Computed values

[PBEsol] Pt₂Ga₃ in P-3m1, #164, (0001) slab, 20.9 Å film: mean distance to the nearest neighbour = 2.552 Å, distance between the film's outermost nuclei = 19.29 Å, shortest distance between two atoms = 2.490 Å
[PBE] Cd₅S₃Se₂ in R3m, #160, (11-20) slab, 4.3 Å film: mean distance to the nearest neighbour = 2.512 Å, distance between the film's outermost nuclei = 2.763 Å, shortest distance between two atoms = 2.481 Å
[PBE+D3(BJ)] HgSbS₃ in P-1, #2, atomically thin sheet, 1 layer: mean distance to the nearest neighbour = 2.387 Å, height between the outermost atoms = 5.199 Å, lattice constant a = 6.475 Å, lattice constant b = 6.495 Å
[PBE] HfTiVN3 in P3m1, (11-20) surface, 6.1 Å film (remark: doubtful): mean distance to the nearest neighbour = 2.003 Å, distance between the film's outermost nuclei = 4.698 Å, shortest distance between two atoms = 1.915 Å
[PBE+D3(BJ)] 1T-tantalum disulfide, atomically thin sheet, 3 layers: mean distance to the nearest neighbour = 2.467 Å, height between the outermost atoms = 14.68 Å, mean spacing of the layers = 5.792 Å
[PBEsol] W₂Mo in I4/mmm, #139, (001) slab, 18.9 Å film: mean distance to the nearest neighbour = 2.684 Å, distance between the film's outermost nuclei = 16.96 Å, shortest distance between two atoms = 2.615 Å
[PBE] VMoNi₄ in C2/m, #12, (100) slab, 8.4 Å film: mean distance to the nearest neighbour = 2.502 Å, distance between the film's outermost nuclei = 6.240 Å, shortest distance between two atoms = 2.492 Å
[r²SCAN] PdNiGe2 in Pmn21, (100) surface, 7.0 Å film: mean distance to the nearest neighbour = 2.365 Å, distance between the film's outermost nuclei = 5.228 Å, shortest distance between two atoms = 2.286 Å
[PBEsol] InAs (indium arsenide), (110) surface slab, about 11 Å thick, with P for the outermost As: mean distance to the nearest neighbour = 2.582 Å, height between the outermost atoms = 8.829 Å, distance from a replaced site to the nearest atom of the rest of the film = 2.542 Å
[r²SCAN] wurtzite CdS in P63mc, (10-10) surface, 7.1 Å film: mean distance to the nearest neighbour = 2.469 Å, distance between the film's outermost nuclei = 5.303 Å, shortest distance between two atoms = 2.430 Å
[PBE] IrRh in Pmmm, #47, (110) slab, 4.4 Å film: mean distance to the nearest neighbour = 2.645 Å, distance between the film's outermost nuclei = 2.194 Å, shortest distance between two atoms = 2.626 Å
[PBEsol] zinc-blende InP in F-43m, (110) surface, 8.3 Å film: mean distance to the nearest neighbour = 2.520 Å, distance between the film's outermost nuclei = 6.730 Å, shortest distance between two atoms = 2.509 Å
[PBEsol] ZrTiGe₂Si₂ in C2, #5, (100) slab, 8.7 Å film: mean distance to the nearest neighbour = 2.558 Å, distance between the film's outermost nuclei = 6.749 Å, shortest distance between two atoms = 2.404 Å
[PBEsol] In₂AlAs₂Sb in P3m1, #156, (11-20) slab, 8.6 Å film: mean distance to the nearest neighbour = 2.573 Å, distance between the film's outermost nuclei = 7.718 Å, shortest distance between two atoms = 2.434 Å
[PBE] InGaN₂ in Pmc2₁, #26, (010) slab, 17.7 Å film: mean distance to the nearest neighbour = 2.010 Å, distance between the film's outermost nuclei = 15.61 Å, shortest distance between two atoms = 1.956 Å
[PBEsol] PtNiGeSi in Pmn2₁, #31, (100) slab, 7.1 Å film: mean distance to the nearest neighbour = 2.329 Å, distance between the film's outermost nuclei = 5.459 Å, shortest distance between two atoms = 2.255 Å
[r²SCAN] GaSb (gallium antimonide) in I-4m2, #119, (100) slab, 13.6 Å film: mean distance to the nearest neighbour = 2.796 Å, distance between the film's outermost nuclei = 11.09 Å, shortest distance between two atoms = 2.777 Å
[PBE+D3(BJ)] MoSeTe in Pmma, sheet, 2 layers: mean distance to the nearest neighbour = 2.591 Å, height between the outermost atoms = 10.36 Å, mean spacing of the layers = 6.679 Å
[PBE] InAl4Sb5 in R3m, (11-20) surface, 4.5 Å film: mean distance to the nearest neighbour = 2.666 Å, distance between the film's outermost nuclei = 3.164 Å, shortest distance between two atoms = 2.643 Å
[PBE] Hf₂CN in Pmmn, #59, (010) slab, 9.2 Å film: mean distance to the nearest neighbour = 2.208 Å, distance between the film's outermost nuclei = 6.957 Å, shortest distance between two atoms = 2.107 Å
[LDA] La₃Sc, (0001) surface slab, about 8 Å thick, with Lu for the outermost La: mean distance to the nearest neighbour = 3.227 Å, height between the outermost atoms = 5.524 Å, distance from a replaced site to the nearest atom of the rest of the film = 3.239 Å
[LDA] B27-titanium monoboride, (001) slab, 6.7 Å film: mean distance to the nearest neighbour = 1.985 Å, distance between the film's outermost nuclei = 5.605 Å, shortest distance between two atoms = 1.708 Å
[PBEsol] HfPtSi in Pnma, #62, (001) slab, 15.0 Å film: mean distance to the nearest neighbour = 2.541 Å, distance between the film's outermost nuclei = 13.64 Å, shortest distance between two atoms = 2.426 Å
[PBE] PdPt₃ in Pm-3m, #221, (111) slab, 11.4 Å film: mean distance to the nearest neighbour = 2.784 Å, distance between the film's outermost nuclei = 9.290 Å, shortest distance between two atoms = 2.777 Å